Computed values

Calculations on a Cl atom (in ClMoO2; bonded to Mo) of the adsorbed product of the step O-H* + MoO2Cl2 → O-MoO2Cl* + HCl on OH-terminated m-ZrO$_2$($\bar{1}$11) (4.5 bridging OH nm⁻²) (adsorbate coverage of 0.75 per nm²) with PBEsol ΔSCF on r²SCAN+rVV10 geometries (remark: its lab check passed, but had no case like this; the product may have lower forms) yield a core-level Cl 2p3/2 binding energy (from the vacuum level of the adsorbate-free surface, calibrated to one measured line) of 203.92 eV.

Calculations on a Cl atom (bonded to Ti, and to Al of the surface; Cl-Ti 2.66 Å, Cl-surface Al 2.21 Å; one of 2 alike) of intact adsorbed TiCl4 on bare alpha-Al$_2$O$_3$ (0001) (adsorbate coverage of 0.73 per nm²) with r²SCAN ΔSCF on r²SCAN+rVV10 geometries (remark: its lab check passed, but had no case like this; partly dissociated, with a bond stretched by over 18%) yield a core-level Cl 2p3/2 binding energy (from the vacuum level of the adsorbate-free surface, calibrated to one measured line) of 204.17 eV.

With PBEsol ΔSCF on r²SCAN+rVV10 geometries, we obtain for a Cl atom (bonded to Hf; one of 4 alike) of intact adsorbed HfCl4 on dried amorphous SiO2, with strained, exposed Si and 1.4 free OH per nm² (coverage 0.69 per nm²) (remark: its lab check passed, but had no case like this; one small patch, and a learned potential made the glass; the surface is metastable, as it has a lower form; at best metastable, as a reacted form is lower) a core-level Cl 2p3/2 binding energy (from the vacuum level of the adsorbate-free surface, calibrated to one measured line) of 204.97 eV.

Calculations on a Cl atom (in Cl3Si; bonded to Si; one of 2 alike) of reacted SiCl4 (split into Cl3Si (on Ir) and Cl (on Ir)) on adsorbate-free Ir(111) (adsorbate coverage of 0.98 per nm²) with r²SCAN ΔSCF on r²SCAN+rVV10 geometries (remark: its lab check passed, but had no case like this; other products may be lower) yield a core-level Cl 2p3/2 binding energy (from the Fermi level, calibrated to one measured line) of 198.88 eV.

With PBEsol ΔSCF on r²SCAN+rVV10 geometries, we obtain for a Cl atom (bonded to Al and 2 Ru of the surface) of reacted TaCl5 (split into Cl4Ta (on Al and Ru) and Cl (on Al and Ru)) on bare RuAl(110) (coverage 1.00 per nm²) (remark: its lab check passed, but had no case like this; other products may be lower) a core-level Cl 2p3/2 binding energy (from the Fermi level, calibrated to one measured line) of 198.99 eV.

With HSE06 ΔSCF on r²SCAN+rVV10 geometries, we obtain for a Cl atom (bonded to Mo; one of 2 alike) of intact adsorbed MoO2Cl2 on NH$_2$-terminated AlN(0001) with NH$_3$ replacing NH$_2$ on one in four of the top Al atoms (adsorbate coverage of 1.00 per nm²) (remark: its lab check passed, but had no case like this; the slab has an unscreened polarization field; the slab's own field lowers the top's lines by roughly 0.55 eV against the substrate's; less sure, as electrons probably drifted into a level that the hole pulls down) a core-level Cl 2p3/2 binding energy (from the vacuum level of the adsorbate-free surface, calibrated to one measured line) of 202.95 eV.

With HSE06 ΔSCF on r²SCAN+rVV10 geometries, we obtain for a Cl atom (in Cl3Hf; bonded to Hf; Cl-Hf 2.32 Å) of the adsorbed product of the step HfCl4 → HfCl3* + Cl* on C-type (bixbyite) In$_2$O$_3$(111) without adsorbates (adsorbate coverage of 0.56 per nm²) (remark: its lab check passed, but had no case like this; the product may have lower forms) a core-level Cl 2p3/2 binding energy (from the vacuum level of the adsorbate-free surface, calibrated to one measured line) of 203.67 eV.

With HSE06 ΔSCF on r²SCAN+rVV10 geometries, we obtain for a Cl atom (bonded to Zr; one of 4 alike) of intact adsorbed ZrCl4 on Si0.5Ge0.5(100)-(2×1), with one H on each dimer atom (coverage 0.82 per nm²) (remark: its lab check passed, but had no case like this; one random arrangement of the alloy) a core-level Cl 2p3/2 binding energy (from the vacuum level of the adsorbate-free surface, calibrated to one measured line) of 204.22 eV.

Calculations on a Cl atom (bonded to Si; one of 3 alike) of intact adsorbed SiCl4 on Ru(0001), with a quarter layer of O in hcp hollows (2×2) (coverage 0.99 per nm²) with RPBE ΔSCF on r²SCAN+rVV10 geometries (remark: its lab check passed, but had no case like this; at best metastable, as a reacted form is lower) yield a core-level Cl 2p3/2 binding energy (from the Fermi level, calibrated to one measured line) of 200.36 eV.

With HSE06 ΔSCF on r²SCAN+rVV10 geometries, we obtain for a Cl atom (in Cl4MoO; bonded to Mo; one of 3 alike) of reacted MoOCl4 (split into Cl3MoO (on O) and Cl (on Hf)) on amorphous HfO2 with 6.7 OH per nm² (coverage 0.84 per nm²) (remark: its lab check passed, but had no case like this; one small patch, and a learned potential made the glass; other products may be lower; less sure, as electrons probably drifted into a level that the hole pulls down) a core-level Cl 2p3/2 binding energy (from the vacuum level of the adsorbate-free surface, calibrated to one measured line) of 203.09 eV.

With PBEsol ΔSCF on r²SCAN+rVV10 geometries, we obtain for a Cl atom (bonded to 3 Mo of the surface) of the adsorbed product of the step MoCl5 → MoCl4* + Cl* on adsorbate-free Mo(110) (adsorbate coverage of 0.89 per nm²) (remark: its lab check passed, but had no case like this; the product may have lower forms) a core-level Cl 2p3/2 binding energy (from the Fermi level, calibrated to one measured line) of 199.41 eV.

With PBEsol ΔSCF on r²SCAN+rVV10 geometries, we obtain for a Cl atom (in Cl2Ga; bonded to Ga, and to Ni of the surface) of reacted GaCl3 (split into Cl2Ga (on Ni and Si) and Cl (on Si)) on pristine NiSi(010) in the Pnma setting with b as the smallest lattice parameter (adsorbate coverage of 0.89 per nm²) (remark: its lab check passed, but had no case like this; the thin slab distorts; the surface is metastable, as it has a lower form; other products may be lower) a core-level Cl 2p3/2 binding energy (from the Fermi level, calibrated to one measured line) of 198.09 eV.

With PBEsol ΔSCF on r²SCAN+rVV10 geometries, we obtain for a Cl atom (bonded to Al and Ni of the surface) of reacted WCl6 (split into Cl4W (on Al and Ni) and 2 × Cl (on Al and Ni)) on bare, unpassivated (110) NiAl (adsorbate coverage of 1.08 per nm²) (remark: its lab check passed, but had no case like this; other products may be lower) a core-level Cl 2p3/2 binding energy (from the Fermi level, calibrated to one measured line) of 198.69 eV.

Calculations on a Cl atom (bonded to Ta) of intact adsorbed TaCl5 on adsorbate-free Cu(111) (adsorbate coverage of 1.14 per nm²) with r²SCAN ΔSCF on r²SCAN+rVV10 geometries (remark: its lab check passed, but had no case like this; a charge-transfer final state, so the main line may lie higher) yield a core-level Cl 2p3/2 binding energy (from the Fermi level, calibrated to one measured line) of 197.99 eV.

With HSE06 ΔSCF on r²SCAN+rVV10 geometries, we obtain for a Cl atom (bonded to Mg of the surface) of reacted SiMe3Cl (split into C3H9Si (on O) and Cl (on Mg)) on bare, unpassivated (100) MgO (adsorbate coverage of 0.71 per nm²) (remark: its lab check passed, but had no case like this; other products may be lower) a core-level Cl 2p3/2 binding energy (from the vacuum level of the adsorbate-free surface, calibrated to one measured line) of 201.05 eV.

With HSE06 ΔSCF on r²SCAN+rVV10 geometries, we obtain for a Cl atom (in Cl3Hf; bonded to Hf) of the adsorbed product of the step N-H* + HfCl4 → N-HfCl3* + HCl on β-Si$_3$N$_4$(0001) termination carrying 6.0 NH$_2$ + 6.0 NH per nm² (adsorbate coverage of 0.67 per nm²) (remark: its lab check passed, but had no case like this; the product may have lower forms) a core-level Cl 2p3/2 binding energy (from the vacuum level of the adsorbate-free surface, calibrated to one measured line) of 202.11 eV.